With DFT-r2SCAN, we obtain for the (010) face of monoclinic MgLiCl2Br (space group P21/m) (11.3 Å thick layer) an ionization potential (IP) of 7.41 eV.
Calculations on a (111) slab of potassium hexachlorotechnetate (~11 Å thick, outermost K replaced by Rb) with DFT-r2SCAN yield a work function φ of 5.22 eV.
With DFT-r2SCAN, we obtain for BaCa2Mg9 (space group C2/m) a unit-cell parameter a of 10.87 Å, a unit-cell parameter b of 6.280 Å and a lattice parameter c of 10.74 Å.
With DFT (LDA), we obtain for trigonal Al6Cu2NiPt (space group P3m1) a density of states within about 0.4 eV of the Fermi energy of 0.205 states/eV per atom.
Calculations on the (11-20) surface of BaNbRhO6 (space group P312) (7.9 Å film) with DFT-HSE06 yield a computed VBM–CBM gap of 1.46 eV.
With optB88-vdW, we obtain for K substituting for Sr in SrRu2BGe2 (space group P4/mmm) (1 in 4) a density of states within about 0.4 eV of the Fermi energy of 0.351 states/eV per atom.
With vdW-DF-cx, we obtain for the (100) face of D022 niobium trialuminide (5.7 Å thick layer) a work function φ of 4.16 eV.
With MS2, we obtain for As substituting for S in a sheet of TaS2 (12.5% As) (remark: doubtful: the cells may differ in a second way, such as a distortion that only some of them made, so their differences needn't come from the stated change) a work function φ of 6.02 eV.
Calculations on trigonal In3PSb2 (space group P-3m1) with r²SCAN+SOC yield a density of states within about 0.4 eV of the Fermi energy of 0.453 states/eV per atom.
With DFT-HSE06, we obtain for the (100) face of tetragonal CoFeBaP2 (space group I-4m2) (3.7 Å thick layer) (remark: doubtful) a work function φ of 3.91 eV.
With DFT-HSE06, we obtain for Cr substituting for Cu in Cu (space group Fm-3m) (1 in 27) (remark: doubtful: it includes the strain energy of another functional's geometry) a ΔE_sub of 0.45 eV.
Calculations on Hg3CdS2Te2 (space group Cm) with DFT-HSE06 yield a computed VBM–CBM gap of 0.00 eV.
With HSEsol, we obtain for the (11-20) face of rhombohedral Sn3Cu2Au (space group R-3) (7.3 Å thick layer) a work function φ of 4.31 eV.
With DFT-PBEsol, we obtain for the (101) face of tetragonal RhMo4V5 (space group P4/mmm) (5.9 Å thick layer) a work function φ of 3.81 eV.
Calculations on the (100) face of orthorhombic ZnAu4Ge (space group Fddd) (9.4 Å thick layer) with DFT-PBEsol yield a mean nearest-neighbour distance of 2.640 Å, a film thickness t from the outermost nuclear positions of 7.793 Å and a minimum distance between any two atoms of 2.608 Å.
With DFT-r2SCAN, we obtain for a neutral Pd antisite on the Ga site (PdGa) (4-fold site) in tetragonal Ga3Pd4Y2Ge (space group P-4m2) (cell size N_atoms = 30) a density of states within about 0.4 eV of the Fermi energy of 0.512 states/eV per atom.